Calculated properties

| crystal | case | method | remark | log₁₀ K_bind (25 °C) |
|---|---|---|---|---|
| [Y(H2O)8]³⁺ + C10H12N2O8⁴⁻ ⇌ [Y(C10H12N2O8)(H2O)2]⁻ + 6 H2O (aq) | ligand, in any protonation state: ethylenediaminetetraacetate | PBE0-D3(BJ)/SMD//B3LYP-D4 with no outer waters | the same calculation in ωB97M-V/SMD missed its lab check; the method's mean absolute error on like measurements is 10.0 log units | 49.9 |
| displacement of 2 H2O from aqueous [Pd(C3H2O4)(H2O)2] by C3H2O4²⁻ to form [Pd(C3H2O4)2]²⁻ | ligand, in any protonation state: malonate | LC-ωPBE-D3(BJ)/SMD//B3LYP-D4 with no outer waters | the same calculation in ωB97M-V/SMD missed its lab check; the method's mean absolute error on like measurements is 10.4 log units | 16.2 |
| [Sn(C3H4N2)(H2O)3]²⁺ + C3H4N2 ⇌ [Sn(C3H4N2)2(H2O)2]²⁺ + H2O in water | ligand, in any protonation state: imidazole | ωB97M-V/SMD//B3LYP-D4 with 12 explicit outer waters plus a DLPNO-CCSD(T) correction found without them | the same calculation in ωB97M-V/SMD missed its lab check; the method's mean absolute error on like measurements is 2.3 log units | 5.8 |
| substitution of CH2N5⁻ for H2O in aqueous [Rh(H2O)6]³⁺ to form [Rh(CH3N5)(OH)(H2O)4]²⁺ | ligand, in any protonation state: 5-aminotetrazolate | ωB97M-V/C-PCM//B3LYP-D4 with no outer waters | the same calculation in ωB97M-V/SMD missed its lab check | 32.3 |
| aqueous-phase process [La(C3H2O4)(H2O)8]⁺ + C3H2O4²⁻ → [La(C3H2O4)2(H2O)7]⁻ + H2O | ligand, in any protonation state: malonate | r2SCAN-D4/SMD//B3LYP-D4 with no outer waters | the same calculation in ωB97M-V/SMD missed its lab check; the method's mean absolute error on like measurements is 10.1 log units | 9.1 |
| displacement of 2 H2O from aqueous [Fe(H2O)6]³⁺ by one C9H6NO⁻ anion to form [Fe(C9H6NO)(H2O)4]²⁺ | ligand, in any protonation state: 8-hydroxyquinolinate | r2SCAN-D4/SMD//B3LYP-D4 with no outer waters | the same calculation in ωB97M-V/SMD missed its lab check; the method's mean absolute error on like measurements is 10.1 log units; a ligand is largely a radical, so the oxidation state is only formal | 33.3 |
| the aqueous equilibrium [Au(C3H4N2)(H2O)3]³⁺ + C3H4N2 ⇌ [Au(C3H4N2)2(H2O)2]³⁺ + H2O | ligand, in any protonation state: pyrazole | PBE0-D3(BJ)/SMD//B3LYP-D4 with 12 explicit outer waters | the same calculation in ωB97M-V/SMD missed its lab check; the method's mean absolute error on like measurements is 3.3 log units | 9.1 |